Relaxed structures from a DFT study of an O vacancy near the interface of Al2SiO5 on GaN(0001)

They can include metastable forms and reference structures, such as a clean host or a free molecule. Learned potentials proposed many of the starting structures, and made any amorphous part.

A reaction's end (Al30Ga75H6N75O75Si15), relaxed in r2SCAN:
276
Lattice="11.4785 0 0 -0.4415 11.47 0 0.5053 -0.5656 23.5528" pbc="T T T"
N 3.592 0.921 0.028
N 7.24 8.608 0.031
N 0.996 10.131 0.038
N 0.475 1.661 0.066
N 2.703 3.961 0.083
N 8.082 5.55 0.069
N 10.285 7.842 0.059
N 9.384 10.869 0.074
Ga 8.46 0.72 0.499
Ga 5.389 1.497 0.495
Ga 3.644 7.528 0.542
Ga 7.574 3.735 0.553
Ga 4.519 4.514 0.575
Ga 1.424 5.291 0.633
Ga 9.879 6.004 0.616
Ga 6.701 6.826 0.618
Ga 5.851 9.829 0.563
Ga 2.821 10.55 0.592
Ga 2.252 2.191 0.692
Ga 10.694 2.998 0.66
Ga 0.588 8.326 0.657
Ga 8.938 9.077 0.721
Ga -0.328 11.375 0.721
N 8.478 0.682 2.479
N 5.405 1.441 2.475
N 7.606 3.736 2.516
N 4.521 4.493 2.547
N 3.626 7.553 2.535
N 5.856 9.873 2.529
N 2.302 2.187 2.615
N 10.698 2.975 2.6
N 1.434 5.288 2.583
N 9.833 6.033 2.571
N 6.732 6.804 2.576
N 0.568 8.324 2.59
N 8.953 9.091 2.638
N 2.765 10.61 2.553
N -0.339 11.371 2.636
Ga 6.723 0.18 3.171
Ga 3.655 0.918 3.196
Ga 8.916 2.461 3.178
Ga 5.841 3.223 3.166
Ga 2.763 3.993 3.196
Ga 11.149 4.763 3.225
Ga 8.053 5.521 3.187
Ga 4.959 6.281 3.177
Ga 1.894 7.056 3.236
Ga 10.281 7.808 3.239
Ga 7.163 8.583 3.212
Ga 4.089 9.332 3.18
Ga 1.012 10.107 3.237
Ga 9.356 10.89 3.228
Ga 0.537 1.694 3.254
N 6.732 0.171 5.133
N 8.934 2.454 5.131
N 5.846 3.222 5.122
N 8.058 5.514 5.143
N 4.965 6.282 5.137
N 4.085 9.341 5.144
N 3.645 0.921 5.153
N 0.548 1.687 5.197
N 2.758 3.983 5.154
N 11.152 4.755 5.17
N 1.884 7.056 5.181
N 10.278 7.816 5.187
N 7.168 8.577 5.166
N 0.999 10.11 5.183
N 9.374 10.88 5.172
Ga 11.584 -0.101 5.829
Ga 8.494 0.683 5.801
Ga 5.406 1.447 5.782
Ga 2.325 2.201 5.806
Ga 10.694 2.968 5.794
Ga 7.61 3.727 5.776
Ga 4.527 4.501 5.78
Ga 1.446 5.265 5.796
Ga 9.818 6.026 5.799
Ga 6.726 6.782 5.792
Ga 3.661 7.557 5.802
Ga 0.567 8.332 5.831
Ga 8.934 9.09 5.802
Ga 5.844 9.855 5.795
Ga 2.768 10.608 5.817
N 8.511 0.68 7.748
N 5.399 1.452 7.727
N 10.706 2.969 7.742
N 7.615 3.715 7.72
N 4.524 4.503 7.732
N 1.454 5.27 7.743
N 9.825 6.023 7.748
N 6.73 6.768 7.749
N 5.844 9.851 7.75
N 11.579 -0.11 7.792
N 2.32 2.195 7.771
N 3.666 7.551 7.75
N 0.58 8.345 7.786
N 8.941 9.082 7.755
N 2.759 10.601 7.781
Ga 6.731 0.184 8.347
Ga 11.169 4.753 8.349
Ga 3.655 0.911 8.398
Ga 0.537 1.685 8.381
Ga 8.938 2.471 8.407
Ga 5.851 3.239 8.391
Ga 2.772 3.994 8.383
Ga 8.053 5.48 8.385
Ga 4.965 6.269 8.419
Ga 1.909 7.053 8.393
Ga 10.283 7.814 8.37
Ga 7.17 8.557 8.377
Ga 4.084 9.319 8.429
Ga 9.359 10.858 8.427
Ga 1.002 10.128 8.475
N 6.725 0.21 10.271
N 0.529 1.676 10.342
N 8.975 2.471 10.349
N 5.826 3.251 10.316
N 11.195 4.76 10.3
N 8.076 5.458 10.33
N 1.925 7.057 10.331
N 10.32 7.803 10.311
N 7.159 8.536 10.321
N 3.644 0.897 10.361
N 2.755 3.996 10.352
N 4.963 6.25 10.392
N 4.084 9.296 10.383
N 9.324 10.836 10.407
N 0.989 10.161 10.497
Ga 9.841 6.019 10.824
Ga 5.404 1.46 10.914
Ga 2.308 2.193 10.865
Ga 10.725 2.999 10.925
Ga 1.464 5.298 10.941
Ga 6.75 6.736 10.92
Ga 5.863 9.87 10.893
Ga 11.493 -0.066 11.044
Ga 8.459 0.705 10.957
Ga 4.52 4.48 11.028
Ga 0.598 8.314 10.951
Ga 8.924 9.007 11.016
Ga 3.669 7.527 11.124
Ga 2.829 10.59 11.114
Ga 7.595 3.697 11.223
H 9.014 8.67 12.507
O 5.999 10.303 12.612
O 2.257 2.085 12.731
O 9.908 5.793 12.723
O 8.318 1.011 12.837
O 5.4 1.768 12.788
O 11.233 3.232 12.793
O 1.276 5.501 12.849
O 6.929 6.43 12.757
O 0.99 8.2 12.774
O 11.074 0.417 12.904
O 4.186 4.186 12.912
O 3.626 7.145 12.924
O 3.309 10.486 12.89
Al 7.077 2.24 13.303
Al 0.638 1.805 13.482
Al 11.248 4.873 13.453
Al 3.861 2.254 13.603
Al 8.408 5.908 13.624
Al 2.187 6.728 13.792
Al 9.508 0.203 13.914
H 9.544 2.752 13.987
Si 6.418 10.102 14.111
O 8.107 10.128 14.053
Si 0.56 8.857 14.192
Al 6.291 7.098 14.335
Si 4.265 4.793 14.444
O 1.327 10.252 14.433
Si 2.867 10.837 14.381
O 10.5 8.956 14.464
H 9.656 2.397 14.624
O 3.423 0.935 14.677
O 8.106 7.264 14.721
O 5.87 8.699 14.681
O 8.621 4.685 14.838
O 5.522 5.65 14.879
O 7.064 2.481 14.986
Al 8.872 8.812 14.961
O 4.067 3.283 15.127
O 2.934 5.547 15.091
O 1.14 7.572 15.098
O 6.451 -0.235 15.159
O 0.728 1.749 15.169
O 11.152 5.259 15.229
O 9.751 0.6 15.564
O 3.535 10.303 15.843
Si 9.699 4.789 15.981
Al 0.086 6.756 16.445
Al 1.001 0.792 16.526
Si 6.633 2.458 16.498
O 8.732 9.368 16.536
Al 5.581 -0.336 16.646
Al 3.56 2.414 16.719
O 10.046 3.373 16.74
O 5.262 1.548 16.791
O 1.765 3.525 16.896
O 9.675 6.127 16.941
O 0.724 10.554 16.855
Al 2.775 5.061 16.952
Al 9.445 1.306 17.067
O 6.583 3.898 17.18
O 2.625 0.981 17.282
O 1.456 6.187 17.415
O 11.141 8.132 17.437
Al 2.625 10.654 17.388
O 7.71 1.591 17.457
Al 11.676 3.244 17.577
O 3.979 3.888 17.744
O 3.88 6.623 17.68
O 6.702 6.804 17.713
O 11.277 1.396 17.848
O 6.515 10.141 17.781
Si 8.125 9.739 17.926
Si 0.365 9.425 17.978
Al 8.415 6.737 18.241
O 2.004 9.07 18.201
O 4.183 10.836 18.211
O 9.299 -0.221 18.357
Al 2.402 7.335 18.448
Si 5.31 6.91 18.509
Al 5.546 4.081 18.566
O 8.403 8.443 18.87
O 11.284 4.112 19.027
Al 5.4 10.078 19.222
O 11.213 10.219 19.2
Al 10.754 0.195 19.273
Al 7.531 1.726 19.347
O 9.161 2.529 19.325
O 8.809 5.299 19.258
O 4.944 8.312 19.265
O 5.382 5.589 19.528
O 6.204 2.83 19.617
Si 9.76 4.066 19.591
O 7.032 0.105 19.975
O 2.061 6.954 20.05
O 10.692 0.921 20.92
O 5.334 10.018 21.085
O 10.149 3.778 21.218
O 1.739 -0.38 21.296
O 7.699 2.006 21.306
O 1.426 2.565 21.308
O 2.326 4.724 21.311
O 9.384 7.305 21.293
O 6.352 7.5 21.333
O 8.027 9.869 21.322
O 4.622 2.624 21.402
O 0.231 8.639 21.445
O 2.924 9.031 21.361
Si 6.256 2.943 21.49
O 6.71 4.486 21.486
Al 5.676 5.875 21.494
O 0.262 6.007 21.46
Si 2.428 6.351 21.493
O 4.057 6.673 21.492
Al 4.606 8.43 21.533
Si 6.736 10.807 21.473
Al 9.451 2.139 21.567
Al 0.465 4.226 21.59
Al 7.928 8.148 21.677
Al 0.845 0.991 21.767
Al 3.061 3.205 21.788
Si 1.517 9.583 21.816
Si 10.869 7.307 21.853
H 4.047 0.355 22.56
H 8.547 5 22.601
H 9.897 10.226 22.608
N 7.178 -0.339 23.248
N 9.473 1.933 23.444
N 6.326 2.689 23.402
N 2.317 6.518 23.366
N 11.692 4.163 23.516
N 5.481 5.714 23.521
N 4.632 8.732 23.495

A reaction's end (Al30Ga75H6N75O75Si15), relaxed in r2SCAN:
276
Lattice="11.4785 0 0 -0.4415 11.47 0 0.5053 -0.5656 23.5528" pbc="T T T"
N 3.591 0.933 0.03
N 7.246 8.621 0.03
N 1.001 10.145 0.037
N 0.475 1.673 0.061
N 2.709 3.971 0.078
N 8.084 5.562 0.069
N 10.29 7.854 0.059
N 9.386 10.883 0.075
Ga 8.459 0.736 0.494
Ga 5.389 1.506 0.497
Ga 7.577 3.743 0.547
Ga 3.65 7.541 0.542
Ga 4.522 4.526 0.576
Ga 1.43 5.303 0.633
Ga 9.881 6.016 0.616
Ga 6.705 6.84 0.619
Ga 5.858 9.845 0.563
Ga 2.822 10.565 0.599
Ga 2.25 2.204 0.693
Ga 10.689 3.009 0.652
Ga 0.594 8.338 0.654
Ga 8.942 9.09 0.721
Ga -0.326 11.388 0.72
N 8.47 0.697 2.477
N 5.398 1.454 2.478
N 7.599 3.747 2.513
N 4.515 4.504 2.548
N 3.621 7.566 2.534
N 5.85 9.888 2.529
N 2.294 2.2 2.617
N 10.688 2.985 2.595
N 1.43 5.299 2.583
N 9.827 6.044 2.571
N 6.726 6.817 2.576
N 0.565 8.337 2.587
N 8.949 9.106 2.639
N 2.76 10.624 2.558
N -0.345 11.385 2.636
Ga 6.715 0.195 3.176
Ga 3.648 0.932 3.203
Ga 8.908 2.474 3.183
Ga 5.835 3.235 3.171
Ga 2.756 4.004 3.201
Ga 11.142 4.772 3.223
Ga 8.046 5.53 3.187
Ga 4.951 6.292 3.176
Ga 1.887 7.067 3.236
Ga 10.275 7.82 3.236
Ga 7.157 8.598 3.211
Ga 4.083 9.346 3.183
Ga 1.005 10.12 3.239
Ga 9.348 10.906 3.228
Ga 0.528 1.708 3.256
N 6.715 0.189 5.139
N 8.916 2.468 5.139
N 5.831 3.234 5.131
N 8.043 5.523 5.144
N 4.947 6.291 5.135
N 4.071 9.354 5.147
N 3.631 0.937 5.162
N 0.531 1.703 5.201
N 2.743 3.994 5.16
N 11.137 4.762 5.169
N 1.867 7.065 5.181
N 10.265 7.829 5.181
N 7.152 8.595 5.163
N 0.985 10.124 5.185
N 9.357 10.9 5.174
Ga 11.569 -0.086 5.832
Ga 8.474 0.699 5.814
Ga 5.391 1.462 5.801
Ga 2.306 2.213 5.816
Ga 10.675 2.98 5.805
Ga 7.593 3.74 5.79
Ga 4.51 4.512 5.788
Ga 1.426 5.274 5.801
Ga 9.806 6.037 5.793
Ga 6.708 6.796 5.781
Ga 3.644 7.567 5.801
Ga 0.553 8.343 5.831
Ga 8.922 9.104 5.795
Ga 5.828 9.873 5.8
Ga 2.752 10.623 5.822
N 7.588 3.729 7.742
N 4.497 4.513 7.742
N 1.422 5.274 7.749
N 9.809 6.034 7.737
N 6.7 6.785 7.73
N 3.639 7.559 7.747
N 8.925 9.1 7.742
N 11.56 -0.095 7.793
N 8.478 0.698 7.767
N 5.376 1.469 7.754
N 2.291 2.206 7.783
N 10.673 2.977 7.759
N 0.56 8.355 7.784
N 5.82 9.871 7.756
N 2.738 10.618 7.785
Ga 6.703 0.198 8.386
Ga 3.629 0.927 8.42
Ga 0.507 1.697 8.397
Ga 8.91 2.482 8.433
Ga 5.82 3.257 8.413
Ga 2.742 4.004 8.394
Ga 11.136 4.761 8.37
Ga 8.033 5.514 8.372
Ga 4.941 6.283 8.419
Ga 1.883 7.056 8.394
Ga 10.26 7.824 8.364
Ga 7.155 8.57 8.355
Ga 4.057 9.327 8.423
Ga 9.338 10.876 8.425
Ga 0.981 10.137 8.473
N 6.684 0.214 10.326
N 11.148 4.758 10.328
N 8.044 5.496 10.294
N 1.891 7.049 10.329
N 10.288 7.812 10.298
N 7.149 8.549 10.285
N 3.613 0.919 10.382
N 0.484 1.686 10.363
N 8.938 2.478 10.401
N 5.781 3.28 10.357
N 2.713 4.002 10.363
N 4.931 6.264 10.388
N 4.05 9.296 10.375
N 9.303 10.868 10.387
N 0.969 10.161 10.492
Ga 2.261 2.2 10.886
Ga 9.8 6.039 10.855
Ga 6.72 6.764 10.919
Ga 0.563 8.311 10.936
Ga 5.837 9.851 10.858
Ga 11.475 -0.074 11.044
Ga 8.425 0.703 11.019
Ga 5.378 1.489 10.991
Ga 10.685 3.003 10.976
Ga 4.464 4.507 11.041
Ga 1.417 5.298 10.96
Ga 8.903 9.036 10.989
Ga 7.562 3.686 11.141
Ga 3.631 7.528 11.126
Ga 2.807 10.598 11.11
H 7.106 2.424 12.253
H 9.054 8.823 12.491
H 7.853 4.33 12.613
O 6.002 10.003 12.626
O 0.939 8.125 12.744
O 2.123 2.117 12.753
O 9.898 5.867 12.75
O 6.879 6.578 12.754
O 11.103 0.321 12.934
O 8.325 0.683 12.916
O 5.149 1.472 12.882
O 11.022 3.169 12.898
O 4.174 4.099 12.916
O 1.225 5.397 12.874
O 3.581 7.081 12.912
O 3.28 10.433 12.889
Al 0.528 1.789 13.541
Al 11.15 4.844 13.49
Al 6.803 1.393 13.619
Al 3.699 2.179 13.641
Al 8.305 5.7 13.551
Al 2.176 6.607 13.798
Al 9.58 -0.026 13.937
Si 6.444 9.934 14.119
Si 0.541 8.744 14.174
O 8.102 9.938 14.178
Si 4.286 4.7 14.443
Al 6.295 7.05 14.392
Si 2.817 10.769 14.373
O 10.484 8.858 14.473
O 1.322 10.112 14.461
O 3.205 0.863 14.7
O 8.775 4.527 14.793
O 5.558 5.55 14.848
O 8.089 7.063 14.769
O 6.43 -0.169 14.918
O 5.879 8.644 14.887
O 7.057 2.446 14.951
Al 8.884 8.59 15.02
O 4.044 3.199 15.138
O 2.973 5.481 15.101
O 1.142 7.473 15.076
O 0.667 1.778 15.23
O 11.216 5.204 15.286
O 9.707 0.624 15.499
O 3.599 10.305 15.811
Si 9.751 4.74 15.998
Al 1.095 0.822 16.549
Si 6.689 2.47 16.484
Al 0.121 6.707 16.458
Al 5.635 -0.338 16.57
O 8.834 9.235 16.573
O 5.325 1.527 16.757
Al 3.611 2.417 16.782
O 10.079 3.327 16.788
O 9.701 6.097 16.944
O 0.795 10.575 16.854
Al 9.516 1.386 16.987
O 1.823 3.496 16.965
Al 2.821 5.05 16.967
O 6.637 3.909 17.159
O 2.699 0.983 17.338
O 7.779 1.619 17.443
O 1.497 6.16 17.43
O 11.216 8.115 17.424
Al 2.692 10.648 17.383
Al 0.242 3.23 17.623
O 4.053 3.9 17.744
O 3.912 6.62 17.675
O 6.733 6.783 17.663
O 6.567 10.18 17.652
O 11.323 1.387 17.861
Si 8.171 9.739 17.896
Si 0.421 9.424 17.956
Al 8.431 6.748 18.232
O 2.063 9.069 18.183
O 4.258 10.839 18.163
O 9.342 -0.238 18.314
Al 2.432 7.33 18.445
Si 5.354 6.921 18.478
Al 5.62 4.107 18.562
O 8.353 8.457 18.894
O 11.297 4.123 19.048
O 5.023 8.339 19.201
Al 5.478 10.092 19.17
O 11.25 10.201 19.177
Al 10.779 0.174 19.252
Al 7.553 1.718 19.328
O 8.82 5.316 19.263
O 9.166 2.547 19.393
O 5.436 5.614 19.516
O 6.227 2.824 19.597
Si 9.772 4.089 19.615
O 7.08 0.072 19.916
O 2.074 6.97 20.048
O 10.701 0.917 20.9
O 5.355 10.032 21.056
O 10.156 3.801 21.24
O 1.747 -0.367 21.293
O 7.675 1.956 21.311
O 1.43 2.579 21.306
O 2.341 4.737 21.307
O 9.395 7.32 21.29
O 6.361 7.519 21.338
O 8.05 9.89 21.336
O 4.626 2.618 21.385
O 0.244 8.65 21.445
O 2.938 9.049 21.359
Al 9.446 2.143 21.528
Si 6.257 2.934 21.492
O 6.709 4.479 21.476
Al 5.692 5.888 21.489
O 0.273 6.02 21.458
Si 2.445 6.365 21.489
O 4.074 6.693 21.477
Al 4.621 8.457 21.548
Si 6.752 10.822 21.462
Al 0.474 4.24 21.596
Al 7.94 8.166 21.673
Al 0.846 1.001 21.76
Al 3.069 3.213 21.784
Si 1.528 9.597 21.814
Si 10.879 7.319 21.853
H 4.045 0.365 22.562
H 8.552 5.012 22.601
H 9.897 10.24 22.609
N 7.176 -0.329 23.243
N 9.472 1.944 23.422
N 6.326 2.698 23.4
N 2.328 6.531 23.361
N 11.699 4.177 23.52
N 5.486 5.726 23.515
N 4.637 8.749 23.498

A reaction's end (Al30Ga75H6N75O75Si15), relaxed in HSE06:
276
Lattice="11.4785 0 0 -0.4415 11.47 0 0.5053 -0.5656 23.5528" pbc="T T T"
N 3.586 0.932 0.045
N 0.469 1.669 0.067
N 2.699 3.968 0.102
N 8.077 5.559 0.083
N 10.284 7.854 0.08
N 7.237 8.609 0.055
N 0.995 10.145 0.055
N 9.379 10.88 0.085
Ga 8.457 0.736 0.494
Ga 5.385 1.5 0.505
Ga 7.576 3.739 0.551
Ga 4.513 4.521 0.593
Ga 9.872 6.017 0.635
Ga 6.694 6.83 0.637
Ga 3.641 7.539 0.556
Ga 5.852 9.84 0.576
Ga 2.816 10.566 0.614
Ga 2.243 2.199 0.708
Ga 10.683 3.005 0.657
Ga 1.427 5.305 0.652
Ga 0.589 8.339 0.671
Ga 8.935 9.091 0.734
Ga -0.334 11.388 0.73
N 8.47 0.7 2.479
N 5.4 1.455 2.484
N 7.601 3.747 2.516
N 3.621 7.569 2.545
N 5.85 9.891 2.538
N 2.295 2.201 2.63
N 10.689 2.986 2.599
N 4.516 4.504 2.559
N 1.433 5.302 2.597
N 9.828 6.048 2.584
N 6.725 6.817 2.59
N 0.566 8.342 2.6
N 8.948 9.11 2.647
N 2.761 10.628 2.57
N -0.345 11.388 2.644
Ga 6.718 0.199 3.182
Ga 3.651 0.936 3.213
Ga 8.91 2.477 3.186
Ga 5.839 3.236 3.176
Ga 2.759 4.005 3.213
Ga 11.146 4.773 3.226
Ga 8.047 5.531 3.194
Ga 4.949 6.292 3.187
Ga 1.888 7.071 3.246
Ga 10.276 7.827 3.242
Ga 7.157 8.601 3.216
Ga 4.084 9.349 3.191
Ga 1.006 10.126 3.248
Ga 9.349 10.911 3.234
Ga 0.529 1.71 3.264
N 6.722 0.197 5.144
N 8.925 2.474 5.138
N 5.843 3.24 5.131
N 8.052 5.532 5.146
N 4.951 6.294 5.141
N 3.643 0.946 5.17
N 0.54 1.708 5.206
N 2.756 3.999 5.169
N 11.15 4.766 5.168
N 1.875 7.072 5.186
N 10.273 7.841 5.183
N 7.158 8.604 5.164
N 4.077 9.361 5.152
N 0.994 10.135 5.191
N 9.364 10.907 5.178
Ga 11.575 -0.078 5.837
Ga 8.483 0.707 5.813
Ga 5.403 1.475 5.808
Ga 2.316 2.22 5.821
Ga 10.683 2.987 5.804
Ga 7.602 3.747 5.791
Ga 4.526 4.513 5.8
Ga 1.438 5.279 5.803
Ga 9.822 6.046 5.783
Ga 6.713 6.806 5.775
Ga 3.651 7.574 5.803
Ga 0.562 8.353 5.83
Ga 8.927 9.113 5.798
Ga 5.834 9.88 5.801
Ga 2.762 10.633 5.827
N 7.61 3.748 7.734
N 1.445 5.282 7.748
N 9.841 6.051 7.717
N 6.706 6.805 7.717
N 3.651 7.572 7.746
N 8.933 9.109 7.747
N 11.568 -0.083 7.8
N 8.492 0.707 7.761
N 5.397 1.491 7.76
N 2.307 2.215 7.787
N 10.688 2.987 7.752
N 4.526 4.512 7.755
N 0.578 8.372 7.778
N 5.829 9.882 7.756
N 2.754 10.635 7.79
Ga 8.058 5.542 8.337
Ga 6.717 0.211 8.367
Ga 3.651 0.945 8.418
Ga 0.521 1.713 8.395
Ga 8.922 2.498 8.433
Ga 2.766 4.013 8.396
Ga 11.155 4.77 8.356
Ga 4.953 6.291 8.41
Ga 1.895 7.068 8.388
Ga 10.28 7.838 8.352
Ga 7.16 8.58 8.356
Ga 4.067 9.337 8.423
Ga 9.344 10.886 8.425
Ga 5.866 3.274 8.455
Ga 0.995 10.152 8.468
N 8.095 5.596 10.23
N 6.7 0.228 10.305
N 11.172 4.765 10.308
N 1.902 7.064 10.321
N 10.329 7.845 10.283
N 7.143 8.573 10.294
N 3.646 0.94 10.387
N 0.508 1.705 10.36
N 8.951 2.484 10.381
N 5.869 3.291 10.412
N 2.746 4.012 10.364
N 4.94 6.271 10.372
N 4.059 9.307 10.378
N 9.305 10.87 10.402
N 0.987 10.187 10.487
Ga 9.842 6.069 10.823
Ga 2.284 2.216 10.883
Ga 1.437 5.307 10.942
Ga 6.731 6.769 10.887
Ga 0.592 8.337 10.934
Ga 5.842 9.876 10.851
Ga 11.484 -0.051 11.018
Ga 8.433 0.735 10.978
Ga 5.413 1.509 10.953
Ga 10.689 3.016 10.969
Ga 4.513 4.507 11.042
Ga 8.917 9.026 10.972
Ga 3.64 7.526 11.115
Ga 2.821 10.619 11.099
Ga 7.714 3.861 11.293
H 9.025 8.688 12.464
O 5.967 10.181 12.617
O 9.902 5.852 12.707
O 6.8 6.429 12.716
O 2.185 2.091 12.754
O 1.208 5.446 12.843
O 0.965 8.185 12.754
O 11.067 0.374 12.891
O 8.247 0.869 12.898
O 5.339 1.648 12.874
O 11.086 3.18 12.884
O 4.107 4.149 12.929
O 3.553 7.096 12.902
O 3.293 10.514 12.883
H 6.432 4.002 13.424
Al 8.273 5.523 13.387
Al 0.568 1.792 13.513
Al 11.154 4.859 13.459
Al 3.782 2.262 13.613
Al 6.763 1.219 13.832
Al 2.135 6.656 13.776
Al 9.543 0.074 13.875
O 8.114 9.993 14.047
Si 6.462 9.917 14.069
H 6.472 3.9 14.16
Si 0.552 8.814 14.177
Al 6.349 7.003 14.355
O 10.495 8.961 14.446
Si 2.851 10.826 14.374
Si 4.225 4.772 14.455
O 1.35 10.182 14.459
O 8.139 7.026 14.615
O 3.383 0.923 14.695
O 8.753 4.477 14.733
O 5.931 8.61 14.783
Al 8.88 8.587 14.878
O 6.425 -0.239 14.958
O 5.401 5.703 14.952
O 7.173 2.28 15.104
O 4.076 3.252 15.147
O 2.867 5.475 15.091
O 1.109 7.519 15.073
O 0.703 1.687 15.193
O 11.181 5.217 15.253
O 9.663 0.631 15.468
O 3.591 10.304 15.816
Si 9.717 4.727 15.943
Al 0.089 6.707 16.435
O 8.668 9.189 16.441
Al 5.607 -0.388 16.617
Al 1.065 0.795 16.564
Si 6.688 2.405 16.593
Al 3.597 2.384 16.735
O 10.05 3.317 16.748
O 5.317 1.476 16.794
O 1.771 3.467 16.926
O 9.649 6.067 16.905
O 0.775 10.551 16.867
Al 9.487 1.345 16.974
Al 2.765 5.015 16.952
O 6.582 3.864 17.193
O 2.682 0.955 17.311
O 1.454 6.147 17.421
O 11.158 8.112 17.402
Al 2.662 10.617 17.383
O 7.785 1.594 17.555
Al 11.674 3.22 17.592
O 3.877 6.579 17.687
O 6.701 6.73 17.683
O 6.533 10.166 17.668
O 11.278 1.369 17.842
O 3.991 3.852 17.75
Si 8.145 9.692 17.822
Si 0.396 9.393 17.957
O 9.36 -0.31 18.241
Al 8.409 6.711 18.202
O 2.03 9.025 18.167
O 4.221 10.788 18.188
Al 2.405 7.291 18.447
Si 5.321 6.878 18.487
Al 5.547 4.069 18.587
O 8.373 8.426 18.815
O 11.275 4.106 19.019
Al 10.75 0.134 19.243
O 5.013 8.302 19.199
Al 5.459 10.05 19.187
O 11.249 10.181 19.184
O 8.827 5.313 19.264
Al 7.537 1.721 19.409
O 9.154 2.55 19.468
O 5.383 5.58 19.533
O 6.191 2.808 19.63
Si 9.776 4.093 19.627
O 7.094 0.055 19.953
O 2.067 6.957 20.056
O 10.693 0.901 20.885
O 5.348 10.003 21.058
O 10.178 3.818 21.248
O 1.739 -0.373 21.311
O 7.657 1.968 21.339
O 1.418 2.578 21.333
O 2.327 4.731 21.336
O 9.395 7.307 21.316
O 8.034 9.843 21.349
O 4.608 2.617 21.419
O 6.345 7.498 21.359
O 2.924 9.038 21.381
Al 9.444 2.156 21.51
Si 6.235 2.934 21.524
O 6.683 4.477 21.496
Al 5.661 5.878 21.512
O 0.302 6.035 21.496
Si 2.411 6.363 21.509
O 4.048 6.687 21.503
O 0.234 8.652 21.47
Si 6.747 10.783 21.475
Al 0.477 4.242 21.641
Al 4.603 8.441 21.578
Al 7.927 8.129 21.71
Al 0.831 0.996 21.764
Al 3.053 3.21 21.812
Si 1.519 9.595 21.836
Si 10.878 7.321 21.88
H 4.036 0.368 22.58
H 8.547 5.014 22.617
H 9.893 10.231 22.621
N 7.172 -0.342 23.246
N 9.47 1.944 23.414
N 6.318 2.695 23.42
N 2.319 6.531 23.384
N 11.692 4.18 23.548
N 5.474 5.721 23.536
N 4.629 8.747 23.517
